At the r2SCAN level, a Zn atom (bonded to 4 O; 3.74 Å from the defect) at an O vacancy holding two H (charge +2; as one H on metal and a hydroxyl; the missing O was bonded to 2 Ga and 1 Zn; nearest metals Ga at 2.0 Å, Zn at 2.1 Å, Ga at 2.5 Å, Ga at 3.1 Å and In at 3.4 Å) in a-InGaZnO$_4$ (remark: such values missed their lab check; a learned potential made the glass) shows a ⁶⁷Zn quadrupolar coupling constant C_Q of -23.9 MHz and a quadrupole asymmetry parameter η of 0.82.